Calculated properties

At the r2SCAN-D4/SMD//B3LYP-D4 level, Si–Si bond breaking by F⁻ attack on Si(SiH3)2(OH)-SiH3 in water (cluster model for Si) (6 added explicit waters, c(etchant) = 1 mol/L, along the associative path) (remark: this method missed its lab check; in ωB97M-V/SMD it lies below a neighboring minimum, so is no barrier from that side) shows a free energy of the H-transfer transition state TS3 relative to the isolated reactants at 25 °C of 45.0 kJ mol⁻¹.

At the DFT (r2SCAN) level, a vacancy–H defect pair (V_O–H_i) in alpha-quartz SiO2 (P3_221) (in the q = +1 charge state) (remark: such values missed their lab check) shows an initial-state O 1s core-level binding energy shift relative to the pristine crystal for an atom 4.5 Å from the defect center of 1.17 eV and an initial-state O 1s core-level binding energy shift relative to the pristine crystal for an atom 6.3 Å from the defect center of 1.26 eV.

According to RPBE//r2SCAN+rVV10, the etch step *WO2 + *Cl → WO2Cl(g) (the W is an adatom, and takes Cl from the terrace) on W(110) with 3.5 Cl/nm² on the terrace (surface unit cell of 1.13 nm²) (remark: not checked against measurements; the open-shell product is less sure) has a net reaction energy after product desorption of 4.08 eV and an energy of the desorbed gaseous product relative to its adsorbed state of 3.78 eV.

According to LAK + Landauer transport, the bcc Ta(110) / hcp Ru(0001) junction (the lowest in energy of 3 small samples, listed from the bottom up, matched at 9:11 surface cells, strained by up to 0.1%, each crystal's close-packed rows turned from the last one's by 5°, with about 25% of the atoms exchanged at random between the two interfacial planes) (remark: the same calculation in r2SCAN missed its lab check on sharp joins of pure metals; the mixing is imposed, and needn't be stable) has an areal resistance of 0.912 fΩ m², a mean electron reflectivity seen from the lower Ta of 59.4 %, a mean electron reflection probability for incidence from the upper Ru of 61.0 % and a Landauer conductance per unit area of 0.6602 ×10¹⁵ S/m².

According to hybrid DFT (HSE06), interstitial vanadium inside the layer in free-standing monolayer 2H-MoTe2 (remark: such sites, shapes and spins missed their lab check) has a spin magnetic moment per supercell, charge state +1 of 0.0 μ_B, a dNN(V–Mo), q = +1 of 2.40 Å, an atomic charge of V by Bader partitioning, total charge +1 of 0.92 e, a spin magnetic moment per supercell, charge state 0 of 1 μ_B, a dNN(V–Mo), q = 0 of 2.42 Å and an atomic charge of V by Bader partitioning, total charge 0 of 0.92 e.

According to B2GP-PLYP-D3(BJ)//ωB97X-D3(BJ), the gas-phase dissociative electron attachment e⁻ + Ir(hfac) → Ir + hfac⁻ (hfac: hexafluoroacetylacetonato) (remark: not checked against measurements; includes a large, rough spin-orbit shift) has a 0 K thermochemical limit for the reaction of -0.44 eV.

According to DD-PBE0 on HSE06 geometries, a native O interstitial (O_i) in alpha-Al2O3 (R-3c) (charge -1, spin 1/2, about C2 symmetry, nucleus: Al with 7 O at 1.85 to 2.14 Å, 1.85 Å from the atom with the most spin, mean of 2 alike) (remark: this charge is never the stable one) has an e²qQ/h of ²⁷Al of 2.32 MHz and a net spin within the atom's Voronoi cell of -0.009 electrons.

According to HSE06 (relaxed in HSE06), oxygen interstitial defect in a-Ga-Zn-O, Ga/Zn = 1/2 (site with a peroxide local minimum at q = 0, O–cation distances 1.92 Å (Zn) and 2.08 Å (Zn) at one end, 1.88 Å (Ga) and 2.03 Å (Zn) at the other) (remark: a learned potential made the glass; not checked against measurements, and a related check on crystals missed; one site in one model; includes a lasting rearrangement of the glass) has an effective electron correlation energy (U) of -0.31 eV.

At the r2SCAN on r2SCAN+rVV10 geometries level, a surface Mo atom (bonded to 10 Mo, and to Cl and Ti of the adsorbate; 0.1 Å above the adsorbate-free surface's top heavy atom; one of 2 alike) beside the adsorbed product of the step TiCl2* → TiCl* + Cl* (earlier: TiCl4 dissociates at its bond to Cl, then the fragment gives Cl to the face) on adsorbate-free Mo(110) (coverage = 0.89/nm2) (remark: the product may have lower forms) shows a Q_Bader of Mo (ground state) of 0.10 e, a Bader atomic charge q(Mo) in the core-hole final state, hole charge counted of -0.36 e and a CLS_max − CLS_min for Mo 3d5/2 over like atoms (initial state) of 0.09 eV.

At the B2GP-PLYP-D3(BJ)//ωB97X-D3(BJ) level, the gas-phase dissociative ionization e⁻ + SiMe3(OPh) → SiMe3 + OPh⁺ + 2 e⁻ (remark: not checked against measurements) shows a 0 K thermochemical limit for the reaction of 12.90 eV.

According to binary-encounter-Bethe (BEB) theory on Hartree-Fock orbitals with an ωB97M-V threshold, gaseous OsO2Cl (name: chlorodioxoosmium) (remark: not checked against measurements; Hartree-Fock's electronic state may differ from DFT's) has an electron-impact ionisation rate coefficient for Maxwellian electrons at kT = 2 eV of 9.9e-17 m³/s, an electron-impact ionisation rate coefficient for Maxwellian electrons at kT = 3 eV of 1e-15 m³/s, an electron-impact ionisation rate coefficient for Maxwellian electrons at kT = 5 eV of 8.5e-15 m³/s and an electron-impact ionisation rate coefficient for Maxwellian electrons at kT = 10 eV of 5.3e-14 m³/s.

At the r2SCAN-D4/SMD//B3LYP-D4 with no outer waters and a literature proton hydration energy level, the reduction half-reaction [VF2(H2O)4]⁺ + e⁻ → [VF2(H2O)4] in water (remark: the same calculation in ωB97M-V/SMD missed its lab check; the method's mean absolute error on like measurements is 0.26 V) shows a standard redox potential (vs. SHE) of -1.13 V.

According to DFT (r2SCAN), Re incorporated on the Si sublattice (Re_Si) in β-Si3N4 (P6_3/m) has a minimum Re–N interatomic distance in charge state -1 of 1.92 Å, an off-centre displacement of the Re atom at charge -1 of 0.41 Å, a minimum Re–N interatomic distance in charge state -3 of 1.69 Å, an off-centre displacement of the Re atom at charge -3 of 0.86 Å, a minimum Re–N interatomic distance in charge state -4 of 1.79 Å and an off-centre displacement of the Re atom at charge -4 of 0.91 Å.

According to r2SCAN+rVV10//rev-vdW-DF2, adsorbed CHC(C)CHCHC on Si-terminated NiSi2(111) (remark: the same calculation in rev-vdW-DF2 missed its lab check; the surface itself rearranges) has an energy of formation from CH4(g) and H2(g) of 9.95 eV.

According to PBEsol + a wind-force scattering model, the vacancy-mediated Si self-diffusion jump in TiSi2 (titanium silicide) (Cmcm) (2.51 Å hop between symmetry-equivalent Si sites (Wyckoff 4c, shortest bond Si–Si 2.51 Å), jump vector (0.5, 0, 0.5) in fractional coordinates) (remark: the same calculation in r2SCAN missed its lab check; the scattering model may not suit this case; its sign is often wrong in transition metals) has a wind effective charge–resistivity product K for current along the hop direction (negative if the atom is pushed with the electrons) of -121 μΩ·cm.

According to PBEsol on HSE06 geometries, Zn incorporated on the Si sublattice (Zn_Si) in sinoite (Si2N2O) (charge +1, spin 3/2, about C1 symmetry, nucleus: Si with 1 O at 1.61 Å and 3 N at 1.70 to 1.75 Å, 3.36 Å from the atom with the most spin, mean of 3 alike) (remark: not fully relaxed; the isotropic part lacks core polarization) has a Si-29 contact hyperfine constant of 6.60 MHz and an A_dip(²⁹Si) (A∥ = A_iso + 2A_dip) of 0.14 MHz.

At the r2SCAN-D4//ωB97X-D3(BJ) level, gaseous RuOBr⁻ (quintet, anion of: bromooxoruthenium) shows an Eel(S = 1) − Eel(S = 2) of 0.47 eV.

According to harmonic transition-state theory on optB88-vdW//rev-vdW-DF2, the reaction CH3NCH(O)O* → CH3NCHO* + O* on Cu(111) (remark: the same calculation in rev-vdW-DF2 missed its lab check on barriers) has a log10 kf(200 °C) in s⁻¹ of 11.3, a log10 kf(300 °C) in s⁻¹ of 11.6, a log10 kf(400 °C) in s⁻¹ of 11.8 and a log10 of the reverse rate constant in s⁻¹ at 300 °C, per site at unit coverages of 0.6.

At the rev-vdW-DF2//r2SCAN+rVV10 level, the etch reaction HfF4(s) + HCl(g) → HfF3Cl(g) + HF(g) of bulk solid HfF4 (C2/c) (remark: only r2SCAN+rVV10 has a lab check's verdict) shows an overall reaction energy, normalised to the number of atoms removed of 2.18 eV.

According to PBEsol on r2SCAN geometries, substitutional Ga on the Ir site at the maximum of the generalized stacking fault energy (GSFE) curve for 1/6[11-2] slip on the (111) plane in Ir (Fm-3m) (remark: not checked against measurements) has an E_seg at the site nearest the fault plane, negative for binding of -0.196 eV.

At the B2GP-PLYP-D3(BJ)//ωB97X-D3(BJ) level, the gas-phase dissociative ionization e⁻ + W(CO)2 → W(CO) + CO⁺ + 2 e⁻ (remark: not checked against measurements; a ground state's spin is unsure) shows a 0 K thermochemical limit for the reaction of 16.60 eV.

At the RPA@PBEsol//r2SCAN+rVV10 level, SiH3(NMe2) adsorbed on Si(111), with one H on each top Si atom (not dissociated, surface concentration 0.87E14 cm-2) (remark: not checked against measurements) shows an Ead (negative values indicate attraction to the surface) of -0.22 eV.

At the LC-ωPBE-D3(BJ)/SMD//B3LYP-D4 with no outer waters and a literature proton hydration energy level, the aqueous equilibrium [MoO3Cl]⁻ + Cl⁻ + H2O + H⁺ ⇌ [MoO2Cl2(OH)(H2O)]⁻ (remark: not checked against measurements, and ωB97M-V/SMD's mean absolute error on binding constants is 8.1 log units) shows a log K at 25 °C of 2.5.

At the PW6B95-D3(BJ)//ωB97X-D3(BJ) level, the SiH2N(CH3)2 + CH4 abstraction channel of the gas-phase SiH3N(CH3)2 + CH3 reaction (remark: the same calculation in ωB97M-V missed its lab check on activation energies) shows an activation enthalpy ΔH‡ at 298 K for the doublet pathway from isolated reactants of 19.0 kJ mol⁻¹.

At the LAK on r2SCAN geometries level, an H atom (of a hydroxyl; nearest O at 0.968 and 2.35 Å; its O has Ga at 1.85 Å (which has 4 O), Zn at 2.12 Å (5 O)) at interstitial H (charge +1; as a hydroxyl; nearest metals Ga at 2.4 Å, Zn at 2.5 Å, Zn at 2.8 Å, Zn at 2.9 Å and Zn at 2.9 Å) in amorphous phase of In-Ga-Zn-O with 1:3:2 cation stoichiometry (remark: such values missed their lab check, which had only other elements; a learned potential made the glass) shows a C_Q (e²qQ/h) of ²H of 0.290 MHz and a quadrupolar asymmetry of 0.08.

At the LC-ωPBE-D3(BJ)/SMD//B3LYP-D4 with no outer waters level, the aqueous conversion of [MoO2(C2H3O3)(OH)(H2O)] (distorted octahedral, singlet, ligand bound by 1 alcohol OH and 1 carboxyl O, protonated at coordinated alcohol O) to [MoO2(C2H2O3)(H2O)2] (octahedral, singlet, ligand bound by 1 alcohol O and 1 carboxyl O) (balanced by liquid water; ligand, in any protonation state: glycolate) (remark: not checked against measurements) shows a standard ΔG at 25 °C of 9.9 kJ mol⁻¹.

At the a collision-limit estimate on PBE0-D3(BJ) level, the gas-phase reaction SiMe3Cl → SiMe2Cl + Me (remark: not checked against measurements) shows an upper limit of log10 k∞ (k∞ in s⁻¹) at 200 °C of -22.3, an upper limit of log10 k∞ (k∞ in s⁻¹) at 300 °C of -15.1 and an upper limit of log10 k∞ (k∞ in s⁻¹) at 400 °C of -10.1.

At the DFT-PBEsol level, randomly distributed Al_Ta substitutional defects in TaN (tantalum nitride) (P-6m2) (c = 2.9/100 per lattice site, or 6% relative to Ta sites only) shows an RMS atomic displacement from lattice sites of 0.01 Å and a largest principal strain against the perfect crystal at equal volume (in any cell, uncertain by up to 2 points) of 0.1 %.

At the r2SCAN-D4/SMD//B3LYP-D4 level, the aqueous cleavage of the Al-O bond of Al(OH)2(H2O)-OSi(OH)3 (a cluster model of a silicate of Al) by water (helped by NH3) (hydrolytic pathway, 1 M etchant, 3 added explicit waters) (remark: this method missed its lab check; the metal has fewer neighbors than in many solids, so may react far more easily than its film; the metal may hold too few waters; ωB97M-V's barriers on metals are below measured ones; forms with a further bridge, which can be much lower, were left out) shows an effective activation Gibbs energy at 25 °C (maximum rise above the lowest preceding minimum, reactants included) of 76.3 kJ mol⁻¹ and a log10 of the Eyring rate constant per bond (s⁻¹) at 25 °C and 1 M etchant of -0.6.

At the scalar-relativistic r2SCAN level, a two-atom system of uncharged Na and Pb in free space (lowest state found, head-on (180° c.m. scattering), c.m. energies) (remark: not checked against measurements) shows an internuclear separation at closest approach for E = 300 eV of 0.791 Å, an internuclear separation at closest approach for E = 1000 eV of 0.554 Å and an internuclear separation at closest approach for E = 3000 eV of 0.3809 Å.

At the B2GP-PLYP-D3(BJ)//ωB97X-D3(BJ) level, the gas-phase ion-pair formation e⁻ + C5F10O → i-C3F7⁻ + CF3CO⁺ + e⁻ (parent molecule: perfluoro(3-methyl-2-butanone)) (remark: not checked against measurements) shows a 0 K thermochemical limit for the reaction of 9.29 eV.

According to ωB97M-V//ωB97X-D3(BJ), the gas-phase dissociative ionization e⁻ + iPrNH2 → NHiPr⁺ (rearranged) + H + 2 e⁻ (parent molecule: isopropylamine) has a 0 K thermochemical limit for the reaction of 9.00 eV.